Relaxed structures from a DFT study of SiHF3 adsorbed on Si-terminated ZrSi2(021) (axes c < a < b)

They can include metastable forms and reference structures, such as a clean host or a free molecule. Learned potentials proposed many of the starting structures, and made any amorphous part.

A slab (F3HSi37Zr18), relaxed in rev-vdW-DF2 with the first 30 atoms held:
59
Lattice="9.9472 0 0 -3.7619 9.2084 0 0 0 27.5" pbc="T T F"
Si 2.498 0.55 6
Si 4.559 3.619 6
Si 6.621 6.689 6
Si 7.399 1.712 6.352
Si -0.487 4.781 6.352
Si 1.575 7.851 6.352
Zr 9.669 0.187 7.045
Zr 1.783 3.256 7.045
Zr 3.845 6.326 7.045
Zr 4.782 1.242 7.301
Zr 6.844 4.311 7.301
Zr -1.041 7.381 7.301
Si -0.833 2.787 7.993
Si 1.229 5.856 7.993
Si 3.291 8.926 7.993
Si 2.007 0.879 8.345
Si 4.068 3.949 8.345
Si 6.13 7.018 8.345
Si 5.917 2.707 9.291
Si -1.969 5.777 9.291
Si 0.093 8.846 9.291
Si 8.756 0.8 9.642
Si 0.871 3.869 9.642
Si 2.932 6.939 9.642
Zr 3.141 2.345 10.335
Zr 5.202 5.414 10.335
Zr -2.683 8.484 10.335
Zr 6.14 0.33 10.591
Zr 8.202 3.4 10.591
Zr 0.316 6.469 10.591
Si 0.511 1.884 11.288
Si 2.579 4.955 11.277
Si 4.636 8.017 11.278
Si 5.402 3.059 11.664
Si -2.489 6.12 11.663
Si -0.425 9.194 11.655
Si 7.236 1.827 12.596
Si -0.655 4.888 12.595
Si 1.4 7.969 12.589
Si 2.255 2.948 12.997
Si 4.326 6.002 13.012
Si -3.577 9.075 12.997
Zr 4.553 1.391 13.63
Zr -1.266 7.537 13.629
Zr 6.631 4.455 13.655
Zr -0.393 2.492 13.934
Zr 1.67 5.567 13.865
Zr 3.725 8.626 13.866
Si 1.852 0.983 14.458
Si 3.869 4.074 14.535
Si 5.938 7.152 14.533
Si 6.985 1.949 14.926
Si -0.863 5.075 14.925
Si 1.198 8.104 14.926
H -0.411 2.565 16.222
Si 0.262 1.975 17.408
F 0.202 0.396 17.451
F 1.752 2.478 17.578
F -0.572 2.517 18.643

A slab (F3HSi37Zr18), relaxed in rev-vdW-DF2 with the first 30 atoms held:
59
Lattice="9.9472 0 0 -3.7619 9.2084 0 0 0 27.5" pbc="T T F"
Si 2.498 0.55 6
Si 4.559 3.619 6
Si 6.621 6.689 6
Si 7.399 1.712 6.352
Si -0.487 4.781 6.352
Si 1.575 7.851 6.352
Zr 9.669 0.187 7.045
Zr 1.783 3.256 7.045
Zr 3.845 6.326 7.045
Zr 4.782 1.242 7.301
Zr 6.844 4.311 7.301
Zr -1.041 7.381 7.301
Si -0.833 2.787 7.993
Si 1.229 5.856 7.993
Si 3.291 8.926 7.993
Si 2.007 0.879 8.345
Si 4.068 3.949 8.345
Si 6.13 7.018 8.345
Si 5.917 2.707 9.291
Si -1.969 5.777 9.291
Si 0.093 8.846 9.291
Si 8.756 0.8 9.642
Si 0.871 3.869 9.642
Si 2.932 6.939 9.642
Zr 3.141 2.345 10.335
Zr 5.202 5.414 10.335
Zr -2.683 8.484 10.335
Zr 6.14 0.33 10.591
Zr 8.202 3.4 10.591
Zr 0.316 6.469 10.591
Si 0.514 1.881 11.279
Si 2.576 4.951 11.279
Si 4.638 8.021 11.278
Si 5.393 3.059 11.666
Si -2.492 6.129 11.667
Si -0.432 9.197 11.667
Si 7.222 1.831 12.595
Si -0.663 4.899 12.593
Si 1.398 7.969 12.593
Si 2.259 2.938 13
Si 4.32 6.005 13
Si -3.562 9.076 13.004
Zr 4.559 1.391 13.644
Zr 6.623 4.461 13.644
Zr -1.263 7.529 13.649
Zr -0.394 2.49 13.87
Zr 1.668 5.562 13.872
Zr 3.729 8.632 13.865
Si 1.819 1.016 14.529
Si 3.876 4.076 14.528
Si 5.933 7.144 14.516
Si 7.027 1.962 14.934
Si -0.857 5.027 14.93
Si 1.206 8.1 14.932
F -1.615 7.67 17.362
F 6.774 5.686 17.852
H 5.917 8.058 17.985
Si -2.867 7.198 18.223
F -2.439 7.245 19.749

A slab (F3HSi37Zr18), relaxed in rev-vdW-DF2 with the first 30 atoms held:
59
Lattice="9.9472 0 0 -3.7619 9.2084 0 0 0 27.5" pbc="T T F"
Si 2.498 0.55 6
Si 4.559 3.619 6
Si 6.621 6.689 6
Si 7.399 1.712 6.352
Si -0.487 4.781 6.352
Si 1.575 7.851 6.352
Zr 9.669 0.187 7.045
Zr 1.783 3.256 7.045
Zr 3.845 6.326 7.045
Zr 4.782 1.242 7.301
Zr 6.844 4.311 7.301
Zr -1.041 7.381 7.301
Si -0.833 2.787 7.993
Si 1.229 5.856 7.993
Si 3.291 8.926 7.993
Si 2.007 0.879 8.345
Si 4.068 3.949 8.345
Si 6.13 7.018 8.345
Si 5.917 2.707 9.291
Si -1.969 5.777 9.291
Si 0.093 8.846 9.291
Si 8.756 0.8 9.642
Si 0.871 3.869 9.642
Si 2.932 6.939 9.642
Zr 3.141 2.345 10.335
Zr 5.202 5.414 10.335
Zr -2.683 8.484 10.335
Zr 6.14 0.33 10.591
Zr 8.202 3.4 10.591
Zr 0.316 6.469 10.591
Si 0.512 1.878 11.277
Si 2.572 4.954 11.288
Si 4.641 8.024 11.277
Si 5.399 3.055 11.655
Si -2.483 6.128 11.664
Si -0.427 9.189 11.664
Si 7.224 1.83 12.589
Si -0.649 4.897 12.596
Si 1.407 7.957 12.595
Si 2.248 2.936 12.997
Si 4.317 6.017 12.996
Si -3.559 9.072 13.012
Zr 4.558 1.398 13.629
Zr 6.615 4.46 13.629
Zr -1.254 7.524 13.655
Zr -0.398 2.487 13.866
Zr 1.669 5.561 13.934
Zr 3.732 8.637 13.865
Si 1.815 1.014 14.534
Si 3.915 4.052 14.457
Si 5.931 7.144 14.535
Si 7.021 1.965 14.926
Si -0.9 5.019 14.926
Si 1.199 8.145 14.926
H 1.642 5.62 16.22
Si 2.343 5.062 17.405
F 2.316 3.482 17.468
F 3.824 5.597 17.552
F 1.513 5.604 18.642

A slab (F3HSi37Zr18), relaxed in rev-vdW-DF2 with the first 30 atoms held:
59
Lattice="9.9472 0 0 -3.7619 9.2084 0 0 0 27.5" pbc="T T F"
Si 2.498 0.55 6
Si 4.559 3.619 6
Si 6.621 6.689 6
Si 7.399 1.712 6.352
Si -0.487 4.781 6.352
Si 1.575 7.851 6.352
Zr 9.669 0.187 7.045
Zr 1.783 3.256 7.045
Zr 3.845 6.326 7.045
Zr 4.782 1.242 7.301
Zr 6.844 4.311 7.301
Zr -1.041 7.381 7.301
Si -0.833 2.787 7.993
Si 1.229 5.856 7.993
Si 3.291 8.926 7.993
Si 2.007 0.879 8.345
Si 4.068 3.949 8.345
Si 6.13 7.018 8.345
Si 5.917 2.707 9.291
Si -1.969 5.777 9.291
Si 0.093 8.846 9.291
Si 8.756 0.8 9.642
Si 0.871 3.869 9.642
Si 2.932 6.939 9.642
Zr 3.141 2.345 10.335
Zr 5.202 5.414 10.335
Zr -2.683 8.484 10.335
Zr 6.14 0.33 10.591
Zr 8.202 3.4 10.591
Zr 0.316 6.469 10.591
Si 0.514 1.881 11.278
Si 2.576 4.952 11.278
Si 4.638 8.02 11.279
Si 5.394 3.06 11.667
Si -2.493 6.127 11.667
Si -0.43 9.198 11.666
Si 7.223 1.83 12.593
Si -0.664 4.9 12.593
Si 1.398 7.97 12.595
Si 2.259 2.935 13
Si 4.323 6.006 13.005
Si -3.564 9.077 12.999
Zr 4.561 1.392 13.644
Zr 6.623 4.459 13.649
Zr -1.265 7.53 13.644
Zr -0.394 2.493 13.872
Zr 1.667 5.562 13.865
Zr 3.73 8.63 13.87
Si 1.814 1.007 14.528
Si 3.87 4.073 14.517
Si 5.943 7.157 14.528
Si 7.028 1.957 14.93
Si -0.856 5.031 14.932
Si 1.204 8.101 14.934
F 6.262 4.68 17.336
F 4.835 2.61 17.868
H 3.837 4.927 17.995
Si 5.054 4.142 18.221
F 5.504 4.23 19.739

A slab (F3HSi37Zr18), relaxed in rev-vdW-DF2 with the first 30 atoms held:
59
Lattice="9.9472 0 0 -3.7619 9.2084 0 0 0 27.5" pbc="T T F"
Si 2.498 0.55 6
Si 4.559 3.619 6
Si 6.621 6.689 6
Si 7.399 1.712 6.352
Si -0.487 4.781 6.352
Si 1.575 7.851 6.352
Zr 9.669 0.187 7.045
Zr 1.783 3.256 7.045
Zr 3.845 6.326 7.045
Zr 4.782 1.242 7.301
Zr 6.844 4.311 7.301
Zr -1.041 7.381 7.301
Si -0.833 2.787 7.993
Si 1.229 5.856 7.993
Si 3.291 8.926 7.993
Si 2.007 0.879 8.345
Si 4.068 3.949 8.345
Si 6.13 7.018 8.345
Si 5.917 2.707 9.291
Si -1.969 5.777 9.291
Si 0.093 8.846 9.291
Si 8.756 0.8 9.642
Si 0.871 3.869 9.642
Si 2.932 6.939 9.642
Zr 3.141 2.345 10.335
Zr 5.202 5.414 10.335
Zr -2.683 8.484 10.335
Zr 6.14 0.33 10.591
Zr 8.202 3.4 10.591
Zr 0.316 6.469 10.591
Si 0.512 1.878 11.278
Si 2.572 4.954 11.288
Si 4.641 8.024 11.277
Si 5.399 3.056 11.655
Si -2.483 6.128 11.664
Si -0.428 9.19 11.663
Si 7.224 1.83 12.589
Si -0.649 4.897 12.596
Si 1.407 7.958 12.595
Si 2.247 2.936 12.997
Si 4.317 6.017 12.997
Si -3.56 9.071 13.012
Zr 4.557 1.398 13.629
Zr 6.615 4.461 13.63
Zr -1.254 7.524 13.655
Zr -0.398 2.487 13.866
Zr 1.669 5.561 13.934
Zr 3.731 8.637 13.865
Si 1.814 1.012 14.532
Si 3.914 4.052 14.458
Si 5.93 7.144 14.536
Si 7.021 1.965 14.926
Si -0.9 5.019 14.926
Si 1.198 8.146 14.925
H 1.66 5.652 16.215
F 2.219 3.449 17.419
Si 2.304 5.028 17.399
F 3.799 5.504 17.596
F 1.462 5.566 18.631
